Computed values

At the PBEsol level, VSn₂O₆ in P4₂/mnm, tetragonal (remark: not the ground state) shows a net spin moment of 0.11 μB/atom.